Calculated properties

| crystal | symmetry | case | method | remark | result |
|---|---|---|---|---|---|
| Bi4O4Te3 | Amm2, orthorhombic | - | PBEsol | - | density of states within about 0.4 eV of the Fermi energy 0.186 states/eV per atom |
| CaMgO2 | Pmmn | +0.8% biaxial strain in the (001) plane | PBEsol | without LO-TO splitting | highest Γ-point phonon frequency 523 cm⁻¹ |
| AuCa4Zn | P4/mmm, tetragonal | - | PBEsol | - | resistivity ρ at 300 K 18.1 μΩ-cm |
| Ge2Ir | Fm-3m, cubic | on the lattice of IrSn2 | r²SCAN+rVV10 | - | computed band gap 0.00 eV |
| Ba6GaInO10 | I-42m, tetragonal | +3% biaxial strain in the (001) plane | r²SCAN+D3(BJ) | - | density of states within about 0.4 eV of the Fermi energy 1.121 states/eV per atom; strain energy Es 9.758 meV per atom; mean biaxial stress (tension positive) 2.800 GPa |
| LaTi2Ga2 | I4/mmm | - | PET-OMat-S (machine-learned potential) | - | minimum optical phonon frequency ω_min at the Γ point (imaginary modes negative) 113.2 cm⁻¹ |
| CSe2 | Cmce, orthorhombic | - | LDA | doubtful: it relaxed to a cell whose proportions differ from the given one's by over 8%; without LO-TO splitting | highest Γ-point phonon frequency 1293 cm⁻¹ |
| KTlSi | P-6m2 | - | PBEsol | - | compression modulus 26 GPa |
| RhTa2 | I4/mcm, tetragonal | on the lattice of Ta2Co | LDA | - | density of states within about 0.2 eV of the Fermi energy 0.589 states/eV per atom |
| Y3Au3Ag3AlGa2 | Imm2 | - | TM | - | density of states within about 0.4 eV of the Fermi energy 0.373 states/eV per atom |
| double perovskite Ca3O6W | - | +2.4% biaxial strain in the (100) plane, other dimensions held | r2SCAN | - | strain energy Es 13.66 meV per atom; mean biaxial stress (tension positive) 6.689 GPa |
| NbPZr | I4/mmm, tetragonal | - | PBEsol | without LO-TO splitting | highest Γ-point phonon frequency 334 cm⁻¹ |